First-principles data

We ran DFT-r2SCAN on the Σ5 (001) twist grain boundary in CsCl-type IrAl (remark: not checked against measurements; a lower structure may exist) and found that its work of separation relative to the crystal's relaxed free surfaces is 4.83 J/m².

When an I atom (bonded to Si, and to Al of the surface; one of 2 alike) of intact adsorbed SiH2I2 on bare Al(111) slab (adsorbed at a surface density of 0.91 × 10¹⁴ per cm²) is calculated with PBEsol ΔSCF on r²SCAN+rVV10 geometries (remark: its lab check passed, but had no case like this), the I 3d5/2 binding energy (referenced to the Fermi level, calibrated to one measured line) is 619.50 eV.

We ran r²SCAN+rVV10 on a single Ga adatom on bare TiN(111), ending in Ti (remark: this method missed its lab check on metal adatoms; the slab's magnetism may be an artefact) and found that its energy of adsorption from the free atom (negative for stable adsorption) is -3.575 eV.

When GaAs (F-43m) at a substitutional Tl doping level of 6.9×10²⁰ cm⁻³ (Ga-site dopant fraction x = 3.12%) (neutral dopants arranged periodically, fixed undoped r2SCAN cell, without spin-orbit interaction) is calculated with DFT-r2SCAN (remark: not checked against measurements), the E_c(L) − E_CBM in the undoped host is 0.409 eV and the doping-induced shift of the L valley relative to the conduction band edge is 0.001 eV.

When an ordered monolayer of the carboxylic acid C12H24O3 (R-COOH → RCOO* + ½ H2, R = 11-hydroxyundecyl) on adsorbate-free Co(0001) surface (grafting density 3.81 molecules/nm², 1 per simulation cell) is calculated with optB88-vdW on rev-vdW-DF2 geometries (remark: not checked against measurements; uncertain by about 0.2 μB), the coating-induced spin moment change of the ferromagnetic slab is -0.1 μB per molecule.

When an O atom (bonded to 1 Zn at 1.94 Å and 2 Hf at 2.03 to 2.15 Å; 0.1 Å into the amorphous HfO2 from the interface) in a stack of HfO2 on In3GaZn2O8 (both amorphous) is calculated with r²SCAN ΔSCF on HSE06 geometries (remark: atoms' shifts narrowly missed their lab check; one small model of the interface), the O 1s CLS vs. mean BE inside a-HfO2 is -0.01 eV.

When tetragonal HfO2:Ba,Mo (P42/nmc, 6.25% Ba and 6.25% Mo relative to all cations) (stress-free, Hf28Ba2Mo2O64 SQS supercell, one configuration) is calculated with DFT-PBEsol (remark: the same calculation in r2SCAN+rVV10 missed its lab check; the tetragonal cell is distorted, and is tetragonal only on average), the energy above the polar orthorhombic phase (Pca2_1) is -14.3 meV per formula unit.

We ran r²SCAN+rVV10 on rescaled rev-vdW-DF2 geometries on an adsorbed F atom on the Ru(10-10) surface (1.4 F atoms per nm², energetically preferred site) (remark: the same calculation in rev-vdW-DF2 missed its lab check on pure metals) and found that its E_ads of F vs. HF(g) − ½ H2(g), negative if exothermic is -0.81 eV.

We ran rev-vdW-DF2//r²SCAN+rVV10 on the reaction Fe* + 3 F* → Fe vacancy + FeF3(g) at a top Fe atom (originally bonded to 5 F) on fivefold site on the (01-12) surface of FeF3 (surface unit cell of 1.33 nm²) (remark: not checked against measurements) and found that its energy required for desorption of the etch product is 3.95 eV.

When an ordered monolayer of the carboxylic acid C5H10O2 (R-COOH → RCOO* + ½ H2, R = butyl) on adsorbate-free Ti(0001) surface (grafting density 5.39 molecules/nm², 2 per simulation cell) is calculated with optB88-vdW on rev-vdW-DF2 geometries (remark: not checked against measurements; r2SCAN+rVV10's magnetism here may be an artefact; noisy by about 0.05 eV), the work function of the surface without the monolayer is 4.58 eV.

When an O atom (bonded to 1 In and 2 Ga; to 1 In, 2 Ga and 1 Zn without the defect; 2.59 Å from the defect) at an O vacancy holding two H (charge +2; as one H on metal and a hydroxyl; the missing O was bonded to 2 In, 1 Ga and 1 Zn; nearest metals Zn at 2.0 Å, In at 2.2 Å, In at 2.3 Å, Ga at 2.5 Å and In at 3.4 Å) in non-crystalline In–Ga–Zn oxide with [In]:[Ga]:[Zn] = 1:2:1 is calculated with DFT-r2SCAN (remark: such values missed their lab check; a learned potential made the glass), the NQCC C_Q for ¹⁷O is 4.69 MHz and the EFG asymmetry parameter η is 0.45.

When Mn at the Σ13 (431)[-111] symmetric tilt grain boundary in bcc Mo (most stable site, one solute atom per 1.01 nm²) is calculated with DFT-r2SCAN, the distance from the Mn solute to the nearest Mo atom is 2.45 angstrom, the Bader charge of solute Mn is -0.07 e, the on-site moment of the Mn solute by Hirshfeld population analysis is 2.72 μ_B and the Voronoi volume of the Mn solute is 15.1 Å^3.

We ran r²SCAN with half a core hole on an O atom (neighbours Ga at 1.84 Å (which has 4 O), Zn at 1.93 Å (4 O), Zn at 2.12 Å (4 O), Zn at 2.20 Å (4 O)) in amorphous Ga-Zn mixed oxide with a molar Ga-to-Zn ratio of 1:1 (quenched structure 8, no defects, broadening of 1 eV, energy axis shifted so the ZnO peak matches experiment) (remark: not checked against measurements; a learned potential made the glass) and found that its O K-edge XAS peak cross-section (1st of 4 peaks) is 1.29 Mb, its O K-edge XAS intensity at the top of peak 2 of 4 (as a cross section) is 1.53 Mb, its peak absorption cross section σ_peak at the oxygen K edge (3rd peak out of 4) is 0.46 Mb and its cross section at the 4th of 4 maxima in the O K-edge XANES is 0.50 Mb.

When the complex formed by Li on the Ga site and Si on the Ga site in wurtzite gallium mononitride [P63mc] (charge-state-specific ground-state geometry) is calculated with DFT-r2SCAN (remark: not checked against measurements), the minimum principal component of the elastic dipole tensor for q = 0 (positive = expansive) is -7.5 eV, the intermediate principal elastic dipole component, charge 0 (sign convention: positive = expansive) is -3.3 eV and the maximum eigenvalue of the elastic dipole tensor P_ij for q = 0 (positive = expansive) is -2.9 eV.

We ran harmonic transition-state theory on r²SCAN+rVV10//rev-vdW-DF2 on the CH3NCH2CH(CH3)O* → CH3CHCH2NCH3* + O* step on a θ-CuAl2(101) slab with mixed Al/Cu termination (remark: the same calculation in rev-vdW-DF2 missed its lab check on barriers; the surface itself rearranges) and found that its log10 of the backward rate constant in site⁻¹ s⁻¹ at 300 °C and unit coverages is -1.0.

When the complex formed by Ga on the In site and Zr on the In site in bixbyite indium sesquioxide (charge state +1, on the In site with 6 O neighbors at 2.18 Å and the In site with 6 O neighbors at 2.13–2.23 Å) is calculated with DFT-r2SCAN, the Bader charge of one In atom 4.5 Å from the defect center is 1.93 e, the Bader charge of one In atom 4.6 Å from the defect center is 1.93 e and the Bader charge of one In atom 5.3 Å from the defect center is 1.94 e.

We ran PBEsol on HSE06 geometries on Ag on Zn's site next to Mg on Zn's site in wurtzite ZnO [P63mc] (charge 0, spin 1/2, about C1 symmetry, nucleus: Zn with 4 O at 1.96 to 1.99 Å, 3.06 Å from the atom with the most spin) (remark: the isotropic part lacks core polarization) and found that its ⁶⁷Zn Fermi contact parameter a is -4.66 MHz and its axial hyperfine parameter b(⁶⁷Zn) (where A∥ = a + 2b) is 0.96 MHz.

When an ordered monolayer of the sulfonic acid C6H6O3S (R-SO3H → RSO3* + H*, R = phenyl, H* on a surface anion) on clean rutile TiO2(110) is calculated with rev-vdW-DF2 (remark: this kind of calculation missed its lab check; sensitive to the slab's thickness; at one density or more, not every molecule is bonded to the surface; at one density or more, protons moved, so the layer isn't quite the equation's product), the surface coverage that minimizes the energy per molecule (out of 2.61, 3.49 and 5.23) is 2.61 molecules/nm².

We ran HSE06 on r²SCAN+rVV10 geometries on polar orthorhombic HfO2 (space group 29) with cation-site Y at 6.25% and compensating O vacancies on 1.56% of the O sublattice ((001)-oriented film at -1% epitaxial strain, biaxial, one Hf30Y2O63 special quasirandom structure, uniform switching through the t-phase) (remark: not checked against measurements) and found that its polarization switching barrier is 63.8 meV per formula unit.

When beryllium-doped cubic BN (space group F-43m), 1.56% B-site substitution, 1.3×10²¹ cm⁻³ (neutral dopants arranged periodically, fixed undoped r2SCAN cell, without spin-orbit interaction) is calculated with LAK on r²SCAN geometries (remark: not checked against measurements), the Fermi-surface band velocity as a fraction of the undoped band's, corrected for folding by the dopant superlattice is 0.91, the Fermi-surface spectral weight of the unfolded band is 88 %, the Be-derived fraction of the band at the Fermi level E_F is 2.1 % and the contribution of the replaced host atom to the band at the Fermi surface before doping is 0.3 %.

We ran HSE06-D3(BJ) on r²SCAN+rVV10 geometries on one Se atom on a free-standing h-BN sheet, one layer thick, with a 21.8° tilt boundary of pentagonal and heptagonal rings containing N–N bonds (relaxed defect asymmetric between its two sides, one designated the upper) (remark: r2SCAN+rVV10 missed the one such barrier measured; bonds of the sheet break open; partly strain, at r2SCAN+rVV10's lattice constant) and found that its energy of the penetration transition state with respect to the isolated atom is 3.02 eV and its ΔE_TS (permeation, pristine-sheet adatom reference) is 3.50 eV.

When a threefold-coordinated As atom (two Ga neighbors, one Al neighbor, one dangling bond) near the Al2O3/As-terminated GaAs(001) interface (1.0 Å into the GaAs from interface 2, the lower As-terminated (001) face of GaAs against Al2O3, total charge 0, reaction: As-H + H′2 → As-H′ + HH′) is calculated with DFT-HSE06 (remark: one path at one site in one model; not checked against measurements), the energy of reaction (final minus initial state) is -0.19 eV.

We ran rev-vdW-DF2//r²SCAN+rVV10 on a neutral Sb atom on Ge's site in clean Ge(001)-(2×1) under −3.0% biaxial strain (surface cell area 1.20 nm²) (remark: r2SCAN+rVV10 missed its lab check; includes a rearrangement of the surface; its electronic state is in doubt; the reference has a trapped carrier, so it depends on that one's depth) and found that its surface-layer segregation energy, referenced to the ninth layer, negative if favourable is -1.83 eV.

When the reaction Ni(NMe2)* + Cl* + HNMe2(g) → Ni(NMe2)2* + HCl(g) at the added Ni atom (originally bonded to 4 Cl) on NiCl2(10-14) surface with one added formula unit of NiCl2 (surface unit cell of 1.44 nm²) is calculated with HSE06-D3(BJ)//r²SCAN+rVV10 (remark: not checked against measurements), the reaction energy of the ligand's uptake is 0.61 eV.

When Ru migration along the Σ5 (210)[001] symmetric tilt grain boundary in fcc Ir is calculated with DFT-r2SCAN (remark: this method missed its lab check), the diffusion activation energy along [001], including any defect formation is 2.81 eV and the diffusion activation energy along [1-20], including any defect formation is 3.26 eV.

We ran DD-PBE0 on HSE06 geometries on interstitial Rh in 4H-carborundum (4H polytype, charge +1, spin 1, about C3v symmetry, nucleus: Si with 4 C at 1.88 to 1.89 Å, 3.78 Å from the atom with the most spin, mean of 3 alike) (remark: the ground state is unsure) and found that its spin density integrated over the atom's Voronoi cell is 0.020 electrons.

When interstitial H in amorphous In-W-O with an In/W atomic ratio of 14/1 (charge state -1, H bonded to two In atoms (1.78 and 1.97 Å), closest O 2.28 Å away from H) is calculated with DFT-r2SCAN (remark: a learned potential made the glass; this method's wavenumbers just missed their lab check), the ω_max of H (harmonic) is 1607 1/cm and the H Bader charge is -0.38 e.

When rocksalt MgO with 1 Ga_Mg and 1 Li_Mg per 16 f.u. (lowest-energy configuration found, zero stress, SG I4/mmm, pseudocubic a ≤ b ≤ c, single-domain, 0 K, strain held fixed) is calculated with DFT (LDA) (remark: the same calculation in r2SCAN+rVV10 missed its lab check; r2SCAN+rVV10 misses the rise in permittivity seen in real (Be,Mg)O films), the average static permittivity ⟨ε_s⟩ is 10.3, the static dielectric constant along a is 10.4, the total (electronic + ionic) dielectric constant along b is 10.4 and the total (ionic + electronic) dielectric constant in the c direction is 10.2.

When a defect-free freestanding 1H-WSe2 monolayer with one B atom on it (at the TS for diffusion through the layer) is calculated with rev-vdW-DF2 on r²SCAN+rVV10 geometries (remark: bonds of the sheet break open; the top is no saddle, but the path's highest minimum), the net spin magnetic moment μ_s is 1 μ_B.

We ran PBE0-D3(BJ) on r²SCAN+rVV10 geometries on the reaction Si-O + H2S → Si-SH + H-O of one molecule with one Si-O bond in amorphous SiO2 with one OH group to six Si (modelled as Si36O75H6) (lowest found in a search over such bonds) (remark: the same calculation in r2SCAN+rVV10 missed its lab check on reaction energies; the glass is a bond-switching model) and found that its energy change on reaction, starting from the free gas and the gas-free glass (negative when favoured) is 0.10 eV.

When interstitial Ni in B-Nb2O5 [C2/c] is calculated with G0W0@r²SCAN + r²SCAN relaxation energies (remark: a lower state may be missing; less sure for a partly filled d or f shell; a charge may not be stable; the host's gap is unsure; not converged with the cell's size; not checked against measurements), the (+4/+3) CTL above the VBM is 1.23 eV.

We ran r²SCAN+rVV10 on Sb_6 supported on non-terminated Ge(100) with a p(2×2) buckled-dimer structure (lowest-energy 3D or upright configuration) (remark: may include a change of the surface itself) and found that its d_min(Sb-Sb) in the cluster is 2.85 angstrom, its shortest adsorbate–Ge(surface) distance is 2.60 angstrom, its Q_Bader of the cluster is 0.17 e, its net spin magnetisation of the cluster by Hirshfeld partitioning is 0.0 μ_B and its binding energy of the cluster to the surface, relative to the free cluster in the same frozen geometry (positive if bound) is 8.61 eV.